Simulation summary

* an extra C atom in amorphous Ti42Si8N50, in one cell, at the most stable site, with nearby atoms Si 1.92, Si 1.96, Ti 2.25, Ti 2.25, Ti 2.32, Ti 2.36 Å away, without zero-point energy: r2SCAN (remark: not checked against measurements; a most stable site has a host atom moved to another place, and a lower one may have been missed; a learned potential made the glass) E_s at the most stable site per atom (diamond reference) -0.36 eV
* added sulfur atom in amorphous Ta₄N₅, in one cell, at the most stable site, with nearby atoms Ta 2.44, Ta 2.51, Ta 2.59, Ta 2.69, N 2.78, Ta 3.07 Å away, without zero-point energy: RPBE on rescaled r2SCAN geometries (remark: not checked against measurements; a site's energy may be too low, if the glass itself settled; a most stable site has a host atom moved to another place, and a lower one may have been missed; a learned potential made the glass) ΔE_sol per atom from triplet S₂(g) at the lowest-energy site -1.48 eV
* added chlorine atom in amorphous Ti₄₂C₁₇N₄₁, one simulation cell, energetically preferred site, three Ti atoms at 2.36, 2.37 and 2.44 Å, ZPE neglected: r2SCAN (remark: not checked against measurements; a site's energy may be too low, if the glass itself settled; a most stable site has a host atom moved to another place, and a lower one may have been missed; a learned potential made the glass) solution energy E_s per dissolved atom at the energetically preferred site, from Cl₂ gas -1.81 eV
* added fluorine atom in amorphous Ti₄₂Si₈N₅₀, in one cell, at the most stable site, with nearby atoms Si 1.69, Ti 2.29, N 2.55 Å away, without zero-point energy: r2SCAN (remark: not checked against measurements; a most stable site has a host atom moved to another place, and a lower one may have been missed; a learned potential made the glass) solution energy E_s per dissolved atom at the energetically preferred site, from F₂ gas -4.86 eV
* added helium atom in amorphous WSi₂, in one cell, at the most stable site, with nearby atoms Si 2.55, Si 2.64, Si 2.68, Si 2.69, Si 2.71, Si 2.73, Si 2.75, W 2.96, W 3.39, W 3.41, W 3.44, W 3.45, W 3.55, W 3.61, W 3.76 Å away, without zero-point energy: RPBE on rescaled r2SCAN geometries (remark: not checked against measurements; a most stable site has a host atom moved to another place, and a lower one may have been missed; a learned potential made the glass) insertion energy at the most favourable site per atom, with respect to He gas 1.19 eV
* added bromine atom in amorphous Ru₅₀Ta₅₀, in one cell, at the most stable site, with nearby atoms Ru 2.43, Ru 2.56, Ta 2.57, Ru 2.58, Ta 2.72, Ta 2.73 Å away, without zero-point energy: RPBE on rescaled r2SCAN geometries (remark: not checked against measurements; a site's energy may be too low, if the glass itself settled; a learned potential made the glass) solution energy E_s per dissolved atom at the energetically preferred site, from Br₂ gas 1.76 eV
* added chlorine atom in amorphous Ru₇₂B₂₈, one cell, most favorable site, Ru–2.30/2.30/2.32/2.33/2.49/2.85 Å, ZPE neglected: RPBE on rescaled r2SCAN geometries (remark: not checked against measurements; a most stable site has a host atom moved to another place, and a lower one may have been missed; a learned potential made the glass) solution energy E_s per dissolved atom at the energetically preferred site, from Cl₂ gas 2.44 eV
* added boron atom in amorphous WN, one cell, most favorable site, W–2.05/2.13/2.29/2.30/2.38/2.52 Å, ZPE neglected: PBEsol on rescaled r2SCAN geometries (remark: not checked against measurements; a most stable site has a host atom moved to another place, and a lower one may have been missed; a learned potential made the glass) solution energy per atom at the lowest-energy site, referenced to α-rhombohedral B -0.22 eV